{"compound": "lithiowodginite (Ta3LiO8)", "system": "substitutional nitrogen on the oxygen site (N_O), site 8f at 0.12 0.32 0.08", "method": "r2SCAN with HSE06 band edges", "transition level above valence band (+3/+2) [eV]": 1.42, "transition level below conduction band (+3/+2) [eV]": 3.52}